DFT results

Al2Si2O7 in C2/m, (010) surface, 8.1 Å film
functional: hybrid DFT (HSE06)
surface energy σ: 1.19 J m-2

intermetallic Zr₅Ru₄Ni in P4/mmm, (101) surface plane, 9.5 Å thick
functional: DFT (r2SCAN)
surface energy σ: 2.48 J m-2

Na₅HCl₄ in R3̄m, (112̄0) surface plane, 7.8 Å thick
functional: DFT (r2SCAN)
surface energy σ: 0.37 J m-2

Mg2Au4AgAl in R-3m, (11-20) surface, 6.8 Å film
functional: DFT (PBEsol)
surface energy σ: 1.00 J m-2

trigonal tellurium, (0001) surface plane, 15.9 Å thick
functional: SevenNet-l3i5 (machine-learned potential)
surface energy σ: 0.22 J m-2

Bi₂Se₂Te in Immm, (100) surface plane, 6.4 Å thick
functional: DFT (PBEsol)
surface energy σ: 0.56 J m-2

intermetallic Nb₅V in C2/m, (110) surface plane, 6.1 Å thick
functional: DFT (r2SCAN)
surface energy σ: 2.53 J m-2

intermetallic Co₃Al in P6̄m2, (112̄0) surface plane, 7.7 Å thick
functional: MS-PBEl
remark: doubtful: it includes the strain energy of another functional's geometry
surface energy σ: 2.00 J m-2

Y2Cu2Ga in Immm, (100) surface, 4.1 Å film
functional: hybrid DFT (HSE06)
remark: doubtful: it includes the strain energy of another functional's geometry
surface energy σ: 1.29 J m-2

intermetallic Fe₂CoPt₃ in P2/m, (001) surface plane, 13.0 Å thick
functional: DFT (r2SCAN)
surface energy σ: 1.93 J m-2

Cd₃SSeTe in P6₃mc, (101̄0) surface plane, 7.5 Å thick
functional: DFT (r2SCAN)
surface energy σ: 0.26 J m-2

intermetallic PdAu₃Sn₆ in P2₁/c, (001) surface plane, 14.4 Å thick
functional: DFT (PBEsol)
remark: doubtful: the cells may differ in a second way, such as a distortion that only some of them made, so their differences needn't come from the stated change
surface energy σ: 0.83 J m-2

Zr₂WVC₄ (zirconium tungsten vanadium carbide) in R3m, (112̄0) surface plane, 4.7 Å thick
functional: r2SCAN+SOC
remark: doubtful: it includes the strain energy of another functional's geometry
surface energy σ: 3.06 J m-2

Zr₄CN in I4₁md, (110) surface plane, 10.8 Å thick
functional: hybrid DFT (HSE06)
remark: doubtful: it includes the strain energy of another functional's geometry
surface energy σ: 2.51 J m-2

HfVGe (hafnium vanadium germanide) in P4/nmm, (100) surface plane, 7.3 Å thick
functional: rev-vdW-DF2
remark: doubtful: it includes the strain energy of another functional's geometry
surface energy σ: 2.59 J m-2

BaPdGeSi₂ in I4mm, (100) surface plane, 8.8 Å thick
functional: HSE12s
remark: doubtful: it includes the strain energy of another functional's geometry
surface energy σ: 0.77 J m-2

VCo₆Ge₆ (vanadium cobalt germanide) in P6/mmm, (101̄1) surface plane, 11.2 Å thick
functional: DFT (r2SCAN)
remark: doubtful: it includes the strain energy of another functional's geometry
surface energy σ: 1.49 J m-2

AuBi₂Sb (gold bismuth antimonide) in R3̄m, (112̄0) surface plane, 10.7 Å thick
functional: hybrid DFT (HSE06)
remark: doubtful: it includes the strain energy of another functional's geometry
surface energy σ: 0.36 J m-2

Zr₂MoSi₆ (zirconium molybdenum silicide) in C222, (001) surface plane, 20.0 Å thick
functional: hybrid DFT (HSE06)
remark: doubtful: it includes the strain energy of another functional's geometry
surface energy σ: 1.83 J m-2

L12 Fe₃Ni, (111) surface plane, 6.0 Å thick
functional: EAM (force field)
surface energy σ: 1.62 J m-2

Ta8Nb in I4/mmm, (110) surface, 7.0 Å film
functional: DFT (r2SCAN)
surface energy σ: 2.62 J m-2

intermetallic BaMgAuZn in R3m, (112̄0) surface plane, 4.7 Å thick
functional: rev-vdW-DF2
remark: doubtful: it includes the strain energy of another functional's geometry
surface energy σ: 0.67 J m-2

intermetallic SrPdIn in P6̄2m, (101̄0) surface plane, 19.6 Å thick
functional: PET-MAD-S 1.6 (machine-learned potential)
surface energy σ: 0.81 J m-2

Pt₃Ge₂Si₂ in C2/m, (001) surface plane, 5.0 Å thick
functional: DFT (r2SCAN)
surface energy σ: 1.08 J m-2